| Compound | Case | Method | Result |
|---|---|---|---|
| gaseous Ti(SH)3 | name: tris(sulfanyl)titanium | ωB97M-V//ωB97X-D3(BJ) | Ti 3d character of the orbital vacated on vertical ionization 81 %; Ti 4s character of the orbital vacated on vertical ionization 9 %; portion of the vertically ionised orbital falling outside the shells occupied in the free atoms 5 %; r.m.s. radius of the orbital that loses an electron on vertical ionisation 1.2 Å |
| gaseous TiMe3 | name: trimethyltitanium | ωB97M-V//ωB97X-D3(BJ) | Ti 3d character of the orbital vacated on vertical ionization 76 %; Ti 4s character of the orbital vacated on vertical ionization 14 %; C 2p character of the orbital vacated on vertical ionization 6 %; portion of the vertically ionised orbital falling outside the shells occupied in the free atoms 4 %; r.m.s. radius of the orbital that loses an electron on vertical ionisation 1.3 Å |